DFT results

Sr₂NiCuSb₂ in P-6m2, #187 (-1.2% biaxial strain parallel to (0001)) was studied in DFT (PBEsol), where its density of states within about 0.2 eV of the Fermi level equals 0.480 states/eV per atom, its energy relative to the unstrained cell equals 3.601 meV/atom and its mean in-plane stress, positive in tension equals -2.049 GPa. Within r2SCAN+SOC, Ta₂Al₃Pb in Fmmm, #69 is found to have a density of states within about 0.2 eV of the Fermi level of 0.300 states/eV per atom. Within DFT-LDA, MoCu in Pmma, #51 is found to have a density of states within about 0.2 eV of the Fermi level of 0.725 states/eV per atom and a mean Fermi velocity of 3.839 10⁵ m/s. ScCuAg in I4mm was studied in DFT-LDA, where its density of states within about 0.2 eV of the Fermi level equals 0.384 states/eV per atom and its mean Fermi velocity equals 5.069 10⁵ m/s. Within DFT (PBEsol), HfMoNiSi₂ in I-4m2, #119 is found to have a density of states within about 0.2 eV of the Fermi level of 0.712 states/eV per atom. Within AM05, SrAlGa₄ in P6/mmm, #191 (constrained to the SrMgGa₄ lattice) is found to have a density of states within about 0.2 eV of the Fermi level of 0.339 states/eV per atom. Within vdW-DF-cx, ZrZnGa in F-43m, #216 is found to have a density of states within about 0.2 eV of the Fermi level of 0.531 states/eV per atom and a mean Fermi velocity of 4.841 10⁵ m/s. HfMoS₃Te in P3m1, #156 was studied in BEEF-vdW, where its density of states within about 0.2 eV of the Fermi level equals 0.603 states/eV per atom. Mo₂SnC in P-6m2, #187 (constrained to the Mo₂GaC lattice) was studied in DFT (PBEsol), where its density of states within about 0.2 eV of the Fermi level equals 0.736 states/eV per atom, its mean Fermi velocity equals 4.421 10⁵ m/s, its Drude plasma energy (mean over directions) equals 5.984 eV, its Drude plasma energy (in the basal plane) equals 6.421 eV, its Drude plasma energy (along c) equals 4.996 eV and its resistivity times mean free path, ρλ (mean over directions) equals 7.158 10⁻¹⁶ Ω m². VS2 in R3m was studied in r2SCAN+D3(BJ), where its density of states within about 0.2 eV of the Fermi level equals 0.239 states/eV per atom, its mean Fermi velocity equals 1.439 10⁵ m/s, its spin polarisation near the Fermi level equals -72.62 % and its largest spin moment on one atom equals 0.956 μB. HfTaZnGa in I-4m2, #119 was studied in HSE06 hybrid DFT, where its density of states within about 0.2 eV of the Fermi level equals 0.437 states/eV per atom and its mean Fermi velocity equals 5.637 10⁵ m/s. Within HSE06 hybrid DFT, In₃Ga₂N₄As in R3m, #160 (under uniaxial strain of +2.25% in the [0001] direction, other dimensions fixed) is found to have a density of states within about 0.2 eV of the Fermi level of 0.050 states/eV per atom, an energy relative to the unstrained cell of 5.653 meV/atom and a uniaxial stress, positive in tension of 5.152 GPa.